Simulation summary

* one germanium atom incorporated at the ruthenium lattice site 2.2 Å below the ruthenium/silicon-terminated (110) surface of RuSi with the CsCl-type structure: r2SCAN+rVV10 on rescaled rev-vdW-DF2 geometries (remark: the same calculation in rev-vdW-DF2 missed its lab check on pure metals; metastable, as a structure with a displaced host atom lies lower) E_f(Ge_Ru) with respect to solid Ge and Ru 3.59 eV, E_segr from a like site at 4.2 Å depth to this site (negative if exothermic) -1.02 eV
* Ni/Si-terminated NiSi(111) with one Si atom in the outermost plane replaced by Hf, indexed with b < a < c: RPBE on rescaled rev-vdW-DF2 geometries (remark: the same calculation in rev-vdW-DF2 missed its lab check on pure metals) E_f(Hf_Si) with respect to solid Hf and Si 0.06 eV, E_segr from a like site at 4.9 Å depth to this site (negative if exothermic) -0.43 eV
* F-doped Pd(100) (one substitutional dopant, site 3.9 Å below the surface): RPBE on rescaled rev-vdW-DF2 geometries (remark: the same calculation in rev-vdW-DF2 missed its lab check on pure metals) energy to replace one palladium atom with fluorine, referred to gaseous HF less half a molecule of H₂ and to solid palladium 2.83 eV
* B substituting for one Al atom in the top layer of Al/Sc-terminated Al₃Sc(111), B moves off-site on relaxation: r2SCAN+rVV10 on rescaled rev-vdW-DF2 geometries (remark: the same calculation in rev-vdW-DF2 missed its lab check on pure metals) substitution energy of B for Al (B referenced to gas-phase BH₃ minus 3/2 H₂, Al to solid Al) 0.77 eV, E_segr from a like site at 4.9 Å depth to this site (negative if exothermic) -0.37 eV
* O in place of one Rh atom 4.3 Å below the Al/Rh-terminated RhAl(110) surface, O relaxes off the site: r2SCAN+rVV10 on rescaled rev-vdW-DF2 geometries (remark: the same calculation in rev-vdW-DF2 missed its lab check on pure metals; run without spin, though it may be magnetic) substitution energy ΔE_sub (O reservoir: H₂O gas minus H₂, Rh reservoir: solid Rh) 3.05 eV
* Si/Ti-terminated C54-TiSi₂(131) with one Si atom 2.8 Å below the surface replaced by Cl, a < b < c setting: BEEF-vdW on rescaled rev-vdW-DF2 geometries (remark: the same calculation in rev-vdW-DF2 missed its lab check on pure metals) energy to replace one silicon atom with chlorine, referred to gaseous HCl less half a molecule of H₂ and to solid silicon 2.08 eV, E_segr from a like site at 4.6 Å depth to this site (negative if exothermic) 0.07 eV
* single B-for-Rh substitution 0.8 Å deep in Si-terminated RhSi(011) (MnP prototype), axis convention b < a < c, B relaxes away from the substitutional site: rev-vdW-DF2 (remark: this method missed its lab check on pure metals) substitution energy of B for Rh (B referenced to gas-phase BH₃ minus 3/2 H₂, Rh to solid Rh) 1.77 eV, E_segr from a like site at 3.3 Å depth to this site (negative if exothermic) -0.61 eV
* P-doped Cu(110) (one substitutional dopant, site 2.5 Å below the surface): rev-vdW-DF2 (remark: this method missed its lab check on pure metals) substitution energy of P for Cu (P referenced to gas-phase PH₃ minus 3/2 H₂, Cu to solid Cu) -0.10 eV, E_segr from a like site at 3.7 Å depth to this site (negative if exothermic) 0.02 eV
* Si-doped Ir(100) (one substitutional dopant, site 3.8 Å below the surface): r2SCAN+rVV10 on rescaled rev-vdW-DF2 geometries (remark: the same calculation in rev-vdW-DF2 missed its lab check on pure metals; the real surface reconstructs, unlike this one) E_f(Si_Ir) with respect to solid Si and Ir -0.24 eV
* Zn substituting for one Ta atom at a depth of 4.2 Å in Si-terminated TaSi₂(101̄2): rev-vdW-DF2 (remark: this method missed its lab check on pure metals) E_f(Zn_Ta) with respect to solid Zn and Ta 3.64 eV
* Ru(101̄0) with one top-layer Ru atom replaced by Br, Br moves off-site on relaxation: RPBE on rescaled rev-vdW-DF2 geometries (remark: the same calculation in rev-vdW-DF2 missed its lab check on pure metals; metastable, as the impurity lies lower away from the site) energy to replace one ruthenium atom with bromine, referred to gaseous HBr less half a molecule of H₂ and to solid ruthenium -0.38 eV, E_segr from a like site at 4.6 Å depth to this site (negative if exothermic) -5.22 eV
* Sb substituting for one Ta atom at a depth of 1.3 Å in Al-terminated Al₃Ta(110), Sb moves off-site on relaxation: RPBE on rescaled rev-vdW-DF2 geometries (remark: the same calculation in rev-vdW-DF2 missed its lab check on pure metals) substitution energy of Sb for Ta (Sb referenced to gas-phase SbH₃ minus 3/2 H₂, Ta to solid Ta) 0.73 eV, E_segr from a like site at 4.0 Å depth to this site (negative if exothermic) -1.19 eV
* W substituting for one Si atom at a depth of 0.4 Å in Sc-terminated ScSi(010), axes c < a < b: rev-vdW-DF2 (remark: this method missed its lab check on pure metals) E_f(W_Si) with respect to solid W and Si 3.57 eV
* substitutional Hf at a lattice site 2.2 Å below the stepped Rh(211) surface: BEEF-vdW on rescaled rev-vdW-DF2 geometries (remark: the same calculation in rev-vdW-DF2 missed its lab check on pure metals) E_f(Hf_Rh) with respect to solid Hf and Rh -2.83 eV, E_segr from a like site at 4.5 Å depth to this site (negative if exothermic) -0.53 eV
* In in place of one Co atom 4.3 Å below the Co/Si-terminated CoSi(100) surface: rev-vdW-DF2 (remark: this method missed its lab check on pure metals; the clean slab may be magnetic) substitution energy of In for Co (In referenced to gas-phase InH₃ minus 3/2 H₂, Co to ferromagnetic bulk Co) 2.18 eV
* N substituting for one Ni atom at a depth of 3.8 Å in Si-terminated NiSi₂(111), N moves off-site on relaxation: RPBE on rescaled rev-vdW-DF2 geometries (remark: the same calculation in rev-vdW-DF2 missed its lab check on pure metals; a whole plane shifted sideways, so it may depend on the slab's size) substitution energy of N for Ni (N referenced to gas-phase NH₃ minus 3/2 H₂, Ni to ferromagnetic bulk Ni) 3.50 eV
* substitutional Ti at the Ni site 4.2 Å below the Al/Ni-terminated NiAl(110) surface: r2SCAN+rVV10 on rescaled rev-vdW-DF2 geometries (remark: the same calculation in rev-vdW-DF2 missed its lab check on pure metals) ΔE for host + Ti(s) → host with Ti replacing one Ni + Ni(s, ferromagnetic) 1.77 eV
* gallium incorporated at one Si lattice site 1.9 Å beneath the PtSi(011) surface (Si-terminated), indexed with b < a < c: RPBE on rescaled rev-vdW-DF2 geometries (remark: the same calculation in rev-vdW-DF2 missed its lab check on pure metals) substitution energy of Ga for Si (Ga referenced to gas-phase GaH₃ minus 3/2 H₂, Si to solid Si) -1.12 eV, E_segr from a like site at 5.1 Å depth to this site (negative if exothermic) 0.23 eV
* Nb_Ru in a-Ru₅₀Ta₅₀, avg. over sites: RPBE on r2SCAN geometries (remark: not checked against measurements; a learned potential made the glass; only 2 sites gave a value) site-substitution energy against elemental bulk Nb and Ru 0.53 eV
* Mo(100) with one top-layer Mo atom replaced by B: rev-vdW-DF2 (remark: this method missed its lab check on pure metals; run without spin, though it may be magnetic) substitution energy of B for Mo (B referenced to gas-phase BH₃ minus 3/2 H₂, Mo to solid Mo) -1.58 eV, E_segr from a like site at 4.6 Å depth to this site (negative if exothermic) -2.79 eV
* Ge substituting for one Co atom at a depth of 0.7 Å in Si-terminated CoSi₂(111), Ge moves off-site on relaxation: BEEF-vdW on rescaled rev-vdW-DF2 geometries (remark: the same calculation in rev-vdW-DF2 missed its lab check on pure metals; the thin clean slab is slightly more stable with its upper planes slid) ΔE for host + Ge(s) → host with Ge replacing one Co + Co(s, ferromagnetic) 1.18 eV, E_segr from a like site at 3.8 Å depth to this site (negative if exothermic) -1.24 eV
* Zn-doped Al(111) (one substitutional dopant, site 2.4 Å below the surface): r2SCAN+rVV10 on rescaled rev-vdW-DF2 geometries (remark: the same calculation in rev-vdW-DF2 missed its lab check on pure metals) E_f(Zn_Al) with respect to solid Zn and Al 0.16 eV, E_segr from a like site at 4.7 Å depth to this site (negative if exothermic) -0.02 eV
* Ge_Al defect in the first atomic plane of the Al-terminated (001) facet of θ-CuAl₂: RPBE on rescaled rev-vdW-DF2 geometries (remark: the same calculation in rev-vdW-DF2 missed its lab check on pure metals) E_f(Ge_Al) with respect to solid Ge and Al 0.04 eV
* F in place of one Si atom 0.6 Å below the Si-terminated hexagonal MoSi2(10-11) surface, F moves off-site on relaxation: BEEF-vdW on rescaled rev-vdW-DF2 geometries (remark: the same calculation in rev-vdW-DF2 missed its lab check on pure metals; metastable, as a structure with a displaced host atom lies over 1 eV lower) energy to replace one silicon atom with fluorine, referred to gaseous HF less half a molecule of H₂ and to solid silicon 0.36 eV, E_segr from a like site at 4.5 Å depth to this site (negative if exothermic) -3.11 eV